{"compound": "Fdd2 PtF4(110) on P63/mmc WSe2(0001)", "method": "r2SCAN+rVV10 with HSE06 band edges", "valence offset (film less substrate) [eV]": -1.16, "conduction offset (film less substrate) [eV]": 0.725}
{"compound": "K2O (110) with a Nb3Si2 (111) overlayer", "method": "r2SCAN+rVV10", "shortest distance across [Å]": 1.88, "interface dipole [eV]": 3.32}
{"compound": "Cd0.875Zn0.125Te/Mg0.8125Hg0.1875Te heterojunction, strained to Zn0.25Cd0.75Te (001)", "method": "HSE06 + SOC", "electron barrier from the first layer into the second [eV]": 0.302, "hole barrier from the first layer into the second [eV]": 0.456, "calculated first layer's gap [eV]": 1.30, "calculated second layer's gap [eV]": 2.06}
{"compound": "Cu2CdSnTe4 (001) with an YSe (100) overlayer", "method": "r2SCAN+rVV10", "remark": "this method failed a lab check: work of separation", "work of separation [J/m²]": 1.08}
{"compound": "rhombohedral InSe (0001) contacted by NbSi2 (0001)", "method": "r2SCAN+rVV10 with HSE06 band edges", "remark": "this method failed a lab check: a barrier's change between two metals on one substrate", "electron barrier [eV]": -0.129, "hole barrier [eV]": 1.25}
{"compound": "Fm-3m NiO(100) on I4/mcm CsN3(112)", "method": "r2SCAN+rVV10", "work of separation [J/m²]": 0.674, "shortest distance across [Å]": 2.09, "interface dipole [eV]": 2.02}
{"compound": "TiN (100) with a HfMo2 (110) overlayer", "method": "r2SCAN+rVV10", "work of separation [J/m²]": 3.09, "shortest distance across [Å]": 2.11, "contact potential [eV]": 1.25}
{"compound": "MgB4 (101) contacted by YPt3 (100)", "method": "r2SCAN+rVV10 with HSE06 band edges", "remark": "this method failed a lab check: a barrier's change between two metals on one substrate", "electron barrier [eV]": 0.931, "hole barrier [eV]": -0.257}
{"compound": "rhombohedral MoS2 (0001) with a KCuO2 (010) overlayer, fit 2", "method": "r2SCAN+rVV10", "work of separation [J/m²]": 0.216, "shortest distance across [Å]": 3.34, "interface dipole [eV]": -1.59}
{"compound": "Cs2TeBr6 (100) with a PtS (101) overlayer", "method": "r2SCAN+rVV10", "work of separation [J/m²]": 0.395, "shortest distance across [Å]": 2.58, "interface dipole [eV]": 2.04}
{"compound": "In (101) with a Ta2AlC (0001) overlayer, fit 2", "method": "r2SCAN+rVV10", "work of separation [J/m²]": 3.22, "shortest distance across [Å]": 2.93, "contact potential [eV]": 1.05}
{"compound": "cubic PbTiO3 (100) with a trigonal La2O3 (0001) overlayer", "method": "r2SCAN+rVV10", "work of separation [J/m²]": 1.31, "shortest distance across [Å]": 1.87, "interface dipole [eV]": -0.293}
{"compound": "TlBr (110) with a Hf2S (10-10) overlayer", "method": "r2SCAN+rVV10", "remark": "this method failed a lab check: work of separation", "work of separation [J/m²]": 0.976}
{"compound": "Fm-3m Al(100) on I4/mmm Bi2O2Se(112), fit 4", "method": "r2SCAN+rVV10", "shortest distance across [Å]": 1.79, "interface dipole [eV]": 0.573}
{"compound": "rhombohedral Al2O3 (01-12)/CdCN2 (01-12) interface", "method": "r2SCAN+rVV10 with HSE06 band edges", "valence offset (film less substrate) [eV]": -1.58, "conduction offset (film less substrate) [eV]": 3.02}
{"compound": "LaAsTe (001) with a Hf3Si2 (100) overlayer", "method": "r2SCAN+rVV10", "shortest distance across [Å]": 2.39, "interface dipole [eV]": -0.0662}